[HSE] Ta6VFe (I4/mmm), (100) surface, 6.7 Å film (remark: doubtful: it includes the strain energy of another functional's geometry): surface energy γ = 2.86 J m⁻²
[vdW-DF3-opt1] La2RhSn4 (Amm2), (110) surface, 8.1 Å film (remark: doubtful: it includes the strain energy of another functional's geometry): surface energy γ = 1.09 J m⁻²
[GGA-PBEsol] (100) IrMnCaGe2 surface (I-4m2), 6.0 Å thick film: surface energy γ = 1.56 J m⁻²
[MACE-MPA-0 (machine-learned potential)] (11-20) PbYbLi surface (P-6m2), 4.8 Å thick film: surface energy γ = 0.65 J m⁻²
[DFT-LDA] (100) MgCaGe surface (Pnma), 18.5 Å thick film (remark: doubtful: it includes the strain energy of another functional's geometry): surface energy γ = 1.06 J m⁻²
[vdW-DF3-opt2] (110) MoV surface (Pm-3m), 8.6 Å thick film: surface energy γ = 2.98 J m⁻²
[HISS] (001) AlNi4 surface (I4/m), 3.5 Å thick film (remark: doubtful: it includes the strain energy of another functional's geometry): surface energy γ = 2.37 J m⁻²
[r2SCAN+SOC] (100) AgAu2 surface (Pnma), 8.7 Å thick film: surface energy γ = 1.15 J m⁻²
[PET-OMat-S (machine-learned potential)] BaRhAg2In4 (R-3m), (11-20) surface, 11.5 Å film: surface energy γ = 0.53 J m⁻²
[HSE] Ti4IrCu (P4/mmm), (110) surface, 6.4 Å film (remark: doubtful: it includes the strain energy of another functional's geometry): surface energy γ = 2.29 J m⁻²
[r²SCAN] (100) AlCr surface (P4/nmm), 11.9 Å thick film: surface energy γ = 2.73 J m⁻²
[GGA-PBEsol] (100) GaAgMg2Se4 surface (I-42m), 8.9 Å thick film: surface energy γ = 0.73 J m⁻²